First-principles data

With PBE, we obtain for a Nb dopant on a Ta site (NbTa) (next to 2 As and 4 P) in ordered TaAs0.5P0.5 in Imm2 (25% Nb doping) a DOS near E_F (about ±0.4 eV) of 0.205 states/eV per atom. Calculations on neutral Pt on the Se site (PtSe) (site 3 of 3) in PtSSe3Sn in P3m1 (calculated in a cell of 24 atoms) with LDA yield a DOS near E_F (about ±0.4 eV) of 0.189 states/eV per atom. With GFN1-xTB (tight binding), we obtain for a Ga dopant on a Si site (GaSi) (site 3 of 3) in CGe4Si5 in I-4m2 (10% Ga doping) a DOS near E_F (about ±0.4 eV) of 0.194 states/eV per atom. Calculations on Ag substituting for Ru (8-fold site) in Ru3Ga4 in C2/m (under -0.5% of biaxial strain in the (100) plane, 6.67% Ag) with PBEsol yield a DOS near E_F (about ±0.4 eV) of 0.687 states/eV per atom. With PBEsol, we obtain for a Sn dopant on an Al site (SnAl) in B2 AlNi (1-in-16 replacement) a DOS near E_F (about ±0.4 eV) of 0.415 states/eV per atom. With GFN1-xTB (tight binding), we obtain for a Cl dopant on a Se site (ClSe) (next to 3 Nb) in NbMoSe4 (niobium molybdenum selenide) in P-6m2 (1-in-16 replacement) (remark: doubtful: it relaxed to a cell whose proportions differ from the given one's by over 8%) a DOS near E_F (about ±0.4 eV) of 0.472 states/eV per atom. Calculations on a neutral Sn vacancy (VSn) in ordered Sn0.25Si0.25Ge0.5 in P3m1 (calculated in a cell of 36 atoms) with revPBE yield a DOS near E_F (about ±0.4 eV) of 0.201 states/eV per atom. With r2SCAN+D3(BJ), we obtain for a N dopant on an O site (NO) (2-fold site) in CuAlSnO4 (copper aluminum tin oxide) in Imma (12.5% N doping) a DOS near E_F (about ±0.4 eV) of 0.174 states/eV per atom, a spin polarization P close to the Fermi level of -91.40 %, a net μ_spin per cell of 1.055 Bohr magnetons and a maximum local spin moment of 0.352 Bohr magnetons. Calculations on an Al dopant on a Ga site (AlGa) in KIn2Ga2 intermetallic in I4/mmm (25% Al doping) with optB88-vdW yield a DOS near E_F (about ±0.4 eV) of 0.316 states/eV per atom. Calculations on a neutral W vacancy (VW) in WMoCuAl5 intermetallic in P4/mmm (calculated in a cell of 32 atoms) with PBEsol yield a DOS near E_F (about ±0.4 eV) of 0.261 states/eV per atom. Calculations on a neutral Sc vacancy (VSc) (8-fold site) in Sc5Si3 (scandium silicide) in P63/mcm (calculated in a cell of 32 atoms) with PBEsol yield a DOS near E_F (about ±0.4 eV) of 0.678 states/eV per atom. With PBE, we obtain for C2InSbTi4 in P-6m2 a DOS near E_F (about ±0.4 eV) of 0.521 states/eV per atom. Calculations on ordered Si0.25Ge0.75C in Pm-3m with GFN1-xTB (tight binding) yield a DOS near E_F (about ±0.4 eV) of 0.303 states/eV per atom, a Voigt–Reuss–Hill shear modulus of 131.0 GPa and a polycrystalline Young's modulus (Hill) of 317.6 GPa. Calculations on CCrSiV in R3m with LDA yield a DOS near E_F (about ±0.4 eV) of 1.073 states/eV per atom, a spin polarization P close to the Fermi level of -2.01 % and a maximum local spin moment of 0.433 Bohr magnetons. Calculations on a C dopant on a N site (CN) (site 3 of 4) in Ti2NbN3 (titanium niobium nitride) in Pmmm (8.33% C doping) with WC yield a DOS near E_F (about ±0.4 eV) of 0.433 states/eV per atom. Calculations on a neutral Y vacancy (VY) (3-fold site) in Y2Sc2Si3 (yttrium scandium silicide) in P-6m2 (calculated in a cell of 28 atoms) with PBEsol yield a DOS near E_F (about ±0.4 eV) of 0.599 states/eV per atom. With PBEsol, we obtain for a Ga dopant on a Cu site (GaCu) in CuTi2S4 (copper titanium sulfide) in I41/amd (1-in-4 replacement) a DOS near E_F (about ±0.4 eV) of 0.541 states/eV per atom. Calculations on a Nb dopant on a Ti site (NbTi) (site 2 of 2) in ordered Zr0.25Ti0.75Si2 in Cm (1-in-6 replacement) with PW91 yield a DOS near E_F (about ±0.4 eV) of 0.305 states/eV per atom. Calculations on a P dopant on a C site (PC) (site 3 of 3) in Ti8C5 (titanium carbide) in R-3m (20% P doping) with PBEsol yield a DOS near E_F (about ±0.4 eV) of 0.512 states/eV per atom. Calculations on an Au dopant on a Rh site (AuRh) in CuAl2-type RhZr2 (1-in-8 replacement) with AM05 yield a DOS near E_F (about ±0.4 eV) of 1.258 states/eV per atom. With RPBE, we obtain for Hf2Zr3NbN6 (hafnium zirconium niobium nitride) in P2/m a DOS near E_F (about ±0.4 eV) of 0.322 states/eV per atom. Calculations on Mo3NbS4Se4 in P3m1 with PBE+D3(BJ) yield a DOS near E_F (about ±0.4 eV) of 0.213 states/eV per atom. Calculations on Y3Hf3CoHg2 intermetallic in Amm2 with r2SCAN yield a DOS near E_F (about ±0.4 eV) of 1.051 states/eV per atom. With r2SCAN, we obtain for S2Se2Ta3 in Cm a DOS near E_F (about ±0.4 eV) of 0.428 states/eV per atom.